[PBE] (001)-oriented rutile GeO2 surface, 7.3 Å thick layer (remark: doubtful): shortest distance between two atoms = 1.807 Å
[PBE] IrPt in C2/m: shortest distance between two atoms = 2.687 Å
[PBE] Ni1 Pt1 in C2/m: shortest distance between two atoms = 2.599 Å
[PBE] Ge1 Mg1 O3 in C2/m: shortest distance between two atoms = 1.732 Å
[PBEsol] MgSiO3 in C2/m: shortest distance between two atoms = 1.599 Å
[PBEsol] Ca1 F4 Pb1 in P2_1/m: shortest distance between two atoms = 2.278 Å
[PBEsol] (110)-oriented Cd1 O1 surface in F-43m, 9.0 Å thick layer (remark: doubtful): shortest distance between two atoms = 2.066 Å
[PBEsol] MoCrSi2 in P21: shortest distance between two atoms = 2.340 Å
[PBEsol] As2 In2 Mo1 W1 in C2/m: shortest distance between two atoms = 2.649 Å
[LDA] C6 Ta5 V1 in C2/m: shortest distance between two atoms = 2.136 Å
[PBE] ordered Zr0.6Ti0.4C in C2/m: shortest distance between two atoms = 2.211 Å
[PBEsol] W3GeSi5 in Cm: shortest distance between two atoms = 2.581 Å
[r2SCAN] Mo3Ag2 in C2/m: shortest distance between two atoms = 2.624 Å
[PBEsol] C6 Hf5 Ti1 in C2/m: shortest distance between two atoms = 2.236 Å
[PBE] Cr2 Na1 S4 in P2/m: shortest distance between two atoms = 2.378 Å
[PBEsol] Ni1 Ru1 Si2 in P2_1: shortest distance between two atoms = 2.355 Å